Computed values

* MFM capacitor at 0 V (ferroelectric: Pca21 Hf0.5Zr0.5O2 (111), both electrodes: Pt (111)), 6 cation planes thick, ordered alloy, fcc Pt strained to fit the film, abrupt single-domain model, polarization counted from cubic fluorite, polarized from bottom to top, with one O vacancy just under cation plane 3 from the bottom (by its place in the cubic fluorite), on a site that is threefold in the bulk, one per 45 Å², neutral cell: r2SCAN+rVV10 (remark: not checked against measurements; an electrode reconstructed; includes a local reversal of the film's polarization; the defect may be spread over several sites; includes a change in the film far from the defect; includes a slide or shear of the stack; includes the electrode's rearranging) VFE (uncorrected, relative to O2 at 0 K) 4.23 eV